First-principles data

SnSe (010) [Cmcm] covered by Ba2Nb5O9 (001) was studied in r2SCAN+rVV10 (remark: this method failed a lab check: work of separation), where its work of separation equals 1.04 J/m².
Na2PtO2 (001) covered by ThP (100), lattice match 2 was studied in r2SCAN+rVV10 (remark: this method failed a lab check: work of separation), where its work of separation equals 1.02 J/m².
Er2O2Se (0001) covered by ε-GaSe (0001), lattice match 2 was studied in r2SCAN+rVV10, where its work of separation equals 0.295 J/m², its shortest nearest-neighbor distance across the interface equals 3.17 Å and its dipole-induced potential shift at the interface equals -0.120 eV.
AlN (10-10) covered by Ru2B3 (10-10) was studied in r2SCAN+rVV10 (remark: this method failed a lab check: work of separation), where its work of separation equals 3.02 J/m².
Within r2SCAN+rVV10, Cmcm TaB(010) on F-43m NbRuSb(110) (remark: this method failed a lab check: work of separation) is found to have a work of separation of 4.22 J/m².
Within r2SCAN+rVV10, CrN (100) covered by MgH2 (100) is found to have a work of separation of 1.87 J/m², a shortest nearest-neighbor distance across the interface of 1.74 Å and a dipole-induced potential shift at the interface of -0.550 eV.
Within r2SCAN+rVV10, P-3m1 La2O2S(01-11) on P42/mnm SnO2(100) is found to have a work of separation of 0.878 J/m², a shortest nearest-neighbor distance across the interface of 2.02 Å and a dipole-induced potential shift at the interface of -1.26 eV.
Within r2SCAN+rVV10, NiTe2 (0001) covered by MgPd (111), lattice match 2 is found to have a work of separation of 1.67 J/m², a shortest nearest-neighbor distance across the interface of 2.59 Å and a contact potential difference (CPD) of -0.248 eV.